Calculated properties

PBEsol ΔSCF on r²SCAN geometries run on orthorhombic Hf₀.₅Zr₀.₅O₂ sandwiched between two TiN(111) electrodes, Zr atom (bonded to 4 O at 2.08 to 2.35 Å and 1 Ti at 3.72 Å; 1.9 Å from the defect's centre; 2.8 Å into the orthorhombic Hf0.5Zr0.5O2 from the electrode's outer plane that the polarization points towards) at an O vacancy (4.4 Å into the orthorhombic Hf0.5Zr0.5O2 from the electrode's outer plane that the polarization points towards) in a stack (remark: atoms' shifts narrowly missed their lab check; one small model of the interface; the stack's own moments are left out; without the defect, a final state screened by an electron from the metal, up to 1 eV under the poorly screened one; a final state screened by an electron from the metal, up to 1 eV under the poorly screened one) finished: ΔBE (Zr 3d, same atom, with defect minus without) = -0.41 eV, initial-state part of the defect-induced Zr 3d BE shift (same atom, with vs. without the defect) = -0.62 eV, screening part of the defect-induced Zr 3d core-level shift (same atom, with vs. without the defect) = 0.21 eV